crystal & symmetry & case & functional & remark & result \\
\hline
RbAgC$_2$ & No. 131 & - & DD-PBE0 & - & calculated band gap 4.50 eV \\
LaFeSi$_3$ & No. 107 & uniaxial strain ε = -4.5% along [110] & r2SCAN meta-GGA & - & mean transverse strain 1.022 % \\
K$_2$TaNbO$_6$ & No. 123 & - & DFT (PBEsol) & without LO-TO splitting & highest zone-center phonon frequency 819 cm⁻¹ \\
Fe4Sb5O13 & P-1 & on the lattice of Fe4As5O13 & r2SCAN meta-GGA & - & net magnetic moment 0.86 μB per atom \\
ZnI$_2$ & - & 2D slab & vdW-DF-C09 & - & ionization potential 6.06 eV \\
Fe$_3$UB$_2$ & P6/mmm & biaxially strained by +3% in the (0001) plane & CHGNet 0.3.0 (machine-learned potential) & without LO-TO splitting & highest zone-center phonon frequency 512 cm⁻¹ \\
Zr$_4$SSe$_6$Te & No. 8 & - & r2SCAN+D3(BJ) & - & volume 26.0 Å³ per atom \\
Rh$_4$NiFe$_5$ & No. 156 & - & r2SCAN+rVV10 & doubtful: it includes the strain energy of another functional's geometry & formation energy 0.04 eV per atom \\